Simulation summary

formula, symmetry, case, functional, electron affinity [eV]
BaCdOS, P63mc, "(11-20) surface, 4.2 Å film", HISS, 1.68